DFT results

compound & system & functional & remark & shortest Si–Co bond length [Å] & maximum bond distance r$_{max}$(Si–Co) [Å] & Si-Si bond distance [Å] & r(Si_surf–Mo_ads) [Å] \\
\hline
bare CoSi2(111), ending in a Si-Co-Si trilayer & surface Si atom (bonded to 3 Co and Si, and to Mo of the adsorbate; level with the adsorbate-free surface's top heavy atom; one of 2 alike) beside reacted Mo(CO)6 (split into C5MoO5 (on Co and Si) and CO (on Co)), coverage 0.91 per nm² & r²SCAN+rVV10 & other products may be lower & 2.25 & 2.29 & 2.60 & 2.96 \\